{"formula": "AlAu", "sg": "P2₁/m, monoclinic", "case": "cell_angle_beta 92", "xc": "RPBE + defect scattering theory", "remark": "not checked against measurements; this defect holds the excess only above a site fraction of about 8e-03 at 400 °C", "specific residual resistivity of excess Au accommodated as Au_Al antisites on 2e sites with nearest-neighbour Au at 2.61 Å (dilute limit) [uOhm cm]": 7.80}